{"compound": "orthorhombic Au2AlGe3As", "space_group": "Pmma, no. 51", "system": "(001) facet, sites: 1", "method": "RPA, on RPBE's structures", "RPA adsorption energy of OH [eV]": 1.16}
{"compound": "triclinic Ag3ZnIn", "space_group": "P-1, no. 2", "system": "(010) facet", "method": "RPA, on RPBE's structures", "remark": "relaxed again to a volume 9% larger than its try's", "RPA adsorption energy of OH [eV]": 0.02}
{"compound": "L10 PdAu", "system": "(101) facet, sites: 1", "method": "RPA, on RPBE's structures", "RPA adsorption energy of OH [eV]": 0.78}
{"compound": "rhombohedral Pt8Cu3Ag5", "space_group": "R-3m, no. 166", "system": "(0001) facet", "method": "RPA, on RPBE's structures", "RPA adsorption energy of OH [eV]": 0.63, "RPA adsorption energy of O [eV]": 0.89, "E_ads(O) − E_ads(OH) (RPA) [eV]": 0.26}
{"compound": "orthorhombic Au2Ge5", "space_group": "Pmma, no. 51", "system": "(001) facet, sites: 1", "method": "RPA, on RPBE's structures", "RPA adsorption energy of OH [eV]": 0.75}
{"compound": "SrCu2O4", "space_group": "I41/a", "system": "(001) surface, sites: 1", "method": "RPA, on RPBE's structures", "remark": "relaxed again to a volume 8% larger than its try's", "RPA adsorption energy of OH [eV]": 1.39}
{"compound": "Rh2ZnGe", "space_group": "Fm-3m", "system": "(110) surface, sites: 1", "method": "RPA, on RPBE's structures", "RPA adsorption energy of OH [eV]": 0.07}